Computed values

## amorphous GaZnO_x (Ga/Zn = 2/1), O atom (of a hydroxyl; neighbours Ga at 1.87 Å (which has 4 O), Ga at 2.03 Å (5 O); H at 0.971 Å; 0.97 Å from the defect) at interstitial H (charge -1; as a hydroxyl; nearest metals Ga at 2.4 Å, Ga at 2.6 Å, Ga at 2.8 Å, Ga at 2.9 Å and Ga at 3.1 Å)
LAK ΔSCF on r²SCAN geometries results
remark: a learned potential made the glass; metals trap two of the electrons; without the cell's charged background, about 0.2 eV higher per unit of positive charge
O 1s core-level shift (CLS) from the mean O binding energy in the pristine film: 1.75 eV

## amorphous In-Ga-Zn-O (In:Ga:Zn = 2:1:1), O atom (bonded to 2 In and 1 Ga; 3.33 Å from the defect) at an O vacancy holding one H (charge -1; as H on metal; the missing O was bonded to 1 In, 1 Ga and 1 Zn; nearest metals Ga at 1.5 Å, In at 1.8 Å, Zn at 2.1 Å, In at 3.6 Å and In at 3.6 Å)
LAK on r²SCAN geometries results
remark: such values missed their lab check; a learned potential made the glass; it may ionize in a larger cell; metals trap two of the electrons, and in HSE06 such forms are almost never as stable as charge +1
¹⁷O quadrupolar coupling constant C_Q: 3.95 MHz

## Mo(110) with no preadsorbed species, band of the skeletal bend at O bonded to C and two Mo (mixed with the Mo-O stretch of O bonded to C and two Mo; one mode per cell) at the reacting site after the step OMe* → H2C=O* + H* (earlier: OMe is adsorbed alone), A_cell = 1.1 nm²
r²SCAN+rVV10 results
remark: such values missed their lab check in r2SCAN+rVV10; the product may have lower forms
harmonic normal-mode frequency: 345 cm^-1
harmonic frequency with H replaced by D: 318 cm^-1

## amorphous SiO2 with 4.1 × 10¹⁴ OH groups/cm², reaction (O)2GaMe* + H2O → (O)2Ga(OH)* + CH4 (co-reactant's ligand exchange; following O-H* + GaMe3 → O-GaMe2* + CH4 and then O-H* + O-GaMe2* → (O)2GaMe* + CH4; the grafted Ga is bonded to two O of the surface), lateral cell size 1.45 nm²
r²SCAN+rVV10 results
remark: one patch of a glass that a learned potential made
highest occupied level of the slab relative to the vacuum level before the reaction: -7.70 eV
E_LUMO − E_vac of the slab before reaction: -1.76 eV
transition-state shift in the cell's outward dipole with respect to the surface before the reaction step: 0.22 e Å